DFT results

WSn2S6 (space group No. 12), ε_[010] = +2%, uniaxial by r2SCAN+rVV10 -> maximum first-shell W–neighbour separation r_max 2.476 Å, ⟨ε⊥⟩ -0.353 %
WMoRuCu (space group Pmm2) by r²SCAN -> maximum first-shell W–neighbour separation r_max 2.759 Å
WPt2Co (space group Cmcm), at 6 GPa by PBEsol -> maximum first-shell W–neighbour separation r_max 2.783 Å, ΔV/V -1.864 %
W4S4Te3Se (space group Cm), -0.8% uniaxial strain along [010] by r2SCAN+D3(BJ) -> maximum first-shell W–neighbour separation r_max 2.698 Å, ⟨ε⊥⟩ 0.142 %
Sr3WO6 (space group No. 12), +2% biaxial strain parallel to (010) by HSE06 -> maximum first-shell W–neighbour separation r_max 1.940 Å, lattice strain perpendicular to the (010) planes -1.577 %
TiWNi2Si2 (space group No. 11), pressurized to 7.5 GPa by r²SCAN -> maximum first-shell W–neighbour separation r_max 3.192 Å, ΔV/V -3.105 %
Ta3W13 (space group Amm2), -1% uniaxial strain along [010] by r²SCAN -> maximum first-shell W–neighbour separation r_max 2.797 Å, ⟨ε⊥⟩ 0.318 %
WAlO4 (space group No. 12), +3% biaxial strain parallel to (100) by HSE06 -> maximum first-shell W–neighbour separation r_max 2.053 Å, lattice strain perpendicular to the (100) planes -2.844 %